Computed values

| Formula | Symmetry | System | Functional | Total energy per atom referenced to zero strain [meV per atom] | σ (uniaxial, tension positive) [GPa] |
|---|---|---|---|---|---|
| HfZrO4 | Pc | +2% uniaxial strain along [010], other dimensions held | AM05 | 5.278 | 7.960 |